First-principles data

| crystal | case | theory | remark | result |
|---|---|---|---|---|
| amorphous HfO₂ with 6.7 OH groups/nm² | surface O atom (bonded to Hf, and to Zr of the adsorbate; accepting an H bond from O; 1.3 Å below the adsorbate-free surface's top heavy atom) beside intact adsorbed ZrCl4, coverage 0.84 × 10¹⁴ cm⁻² | r2SCAN+rVV10 | one small patch, and a learned potential made the glass; a bond of the surface opens | d(O–Hf) 2.08 Å; d(O–Zr_ads) 1.94 Å; H···A distance as acceptor A in O–H···A 1.80 Å |
| Co(CO)₃(NO) adsorbate on the clean (111) surface of rhodium | undissociated, 1.01 molecules/nm² | r2SCAN+rVV10 | at best metastable, as a reacted form is lower in r2SCAN+rVV10 | energy cost of deforming the surface to its adsorbed geometry 0.41 eV; distortion energy of the adsorbate, E_dist,ads 2.76 eV; interaction energy (E_int) of the distorted fragments, adsorbate and surface -6.83 eV; E_ads,nl (nonlocal dispersion part of the adsorption energy) -0.69 eV |
| the reaction CO2* → CO* + O* on Si-terminated tetragonal MoSi2(112) precovered with 7.3 O per nm² | 1.24 nm² cell | harmonic transition-state theory on RPBE//rev-vdW-DF2 | the layer has a lower arrangement that the search missed; the surface itself rearranges; counts from the reactant's rearranged layer; the top may be too high, as its layer is in a higher form than the reactant's; may include a further rebuilding of the surface; any barrier to entering the layer is left out; only an estimate, as no saddle converged | log10 γ (reaction probability per gas-phase collision with the surface, no blocking by the layer, 300 °C) -6.0 |
| amorphous Ga-Zn oxide (Ga:Zn = 1:1) | O atom (bonded to 2 Ga and 1 Zn at 1.83 to 1.93 Å), defect-free, quenched sample 1 | r2SCAN | such values missed their lab check; a learned potential made the glass | oxygen-17 quadrupolar coupling C_Q 5.17 MHz; electric field gradient asymmetry parameter 0.71 |
| bare (0001) surface of α-Al₂O₃ | C atom (in CH3; bonded to 3 H, and to Al of the surface; one of 2 alike) of reacted InMe3 (split into CH3In (on O) and 2 × CH3 (on Al)), coverage 0.73 × 10¹⁴ cm⁻² | r2SCAN ΔSCF on r2SCAN+rVV10 geometries | its lab check passed, but had no case like this; other products may be lower | EB(C 1s) (adsorbate-free surface E_vac = 0, calibrated to one experimental line) 288.28 eV |
| splitting of adsorbed SiHBr into adsorbed SiBr and one hydrogen adatom on the silicon-terminated (210) face of TiSi (axis lengths b < c < a) | - | optB88-vdW//rev-vdW-DF2 | the same calculation in rev-vdW-DF2 missed its lab check | reaction barrier measured from the adsorbed reactant 0.48 eV |
| α-cristobalite SiO₂(101) surface with 4.9 single silanol groups per nm² | band of the antisymmetric C-H stretch of CH3 bonded to C (12 modes per cell) at the reacting site after the step O-H* + Mo(NtBu)2(NMe2)2 → O-Mo(NtBu)2(NMe2)* + HNMe2, in-plane cell area of 1.6 nm² | r2SCAN+rVV10 | not checked against measurements; the product may have lower forms | IR intensity per cell from the dynamic dipole normal to the surface 46 km/mol |
| solution-phase process Si(CH₃)₃(OSi(OH)₃) + NH₃ → Si(CH₃)₃(NH₂) + Si(OH)₄ (solvent: water) | undissociated species, c = 1 mol/L, pure H2O as implicit solvent only | ωB97M-V/SMD//B3LYP-D4 | checked against only a few measurements | ΔG at 25 °C 57.7 kJ/mol; reaction energy (electronic, no ZPE or thermal corrections) 66.4 kJ/mol |
| low-density a-InGaZnO₄ (ρ = 5.53 g/cm³) | In atom (bonded to 5 O; to 6 O without the defect; 2.38 Å from the defect) at an O vacancy (charge 0; the missing O was bonded to 3 In and 1 Ga; nearest metals In at 2.2 Å, Ga at 2.2 Å, In at 2.4 Å, In at 2.8 Å and In at 3.0 Å) | LAK on r2SCAN geometries | such values missed their lab check, which had only other elements; a learned potential made the glass | C_Q(¹¹⁵In) 136 MHz |
| Si–N bond rupture upon HF attack on the silicon nitride model compound Si(NH₂)(OH)₂-NH₂ in aqueous media | 3 added explicit waters, c(etchant) = 1 mol/L, along the associative path | DLPNO-CCSD(T)/CBS//B3LYP-D4 plus ωB97M-V/SMD solvation | this method missed its lab check | G_rel of the reactant complex (RC) at 25 °C, with the infinitely separated reactants set to zero -10.2 kJ/mol; ΔG‡(TS1) vs. separated reactants (Si–F formation, 25 °C) 17.1 kJ/mol; G(adduct intermediate) − G(separated reactants) at 25 °C -47.7 kJ/mol; Gibbs energy at 25 °C of the second transition state, where the silicon–nitrogen bond breaks, referenced to infinitely separated reactants -32.5 kJ/mol; ΔG of the product complex vs. separated reactants (25 °C) -91.8 kJ/mol |
| krypton–cadmium neutral-atom pair in isolation | head-on impact, CM-frame energies, lowest electronic state obtained | scalar-relativistic r2SCAN | not checked against measurements | classical turning point at 1 eV 2.536 Å; classical turning point at 3 eV 2.170 Å; classical turning point at 10 eV 1.795 Å; classical turning point at 30 eV 1.482 Å; classical turning point at 100 eV 1.166 Å; classical turning point at 300 eV 0.918 Å |
| *SiClOCH(CH₃)₂ → *CH₃CH(CH₃)O + *SiCl on the Si-terminated (111) facet of C54-TiSi₂ | - | rev-vdW-DF2 | not checked against measurements | reaction energy with each species adsorbed separately 0.22 eV |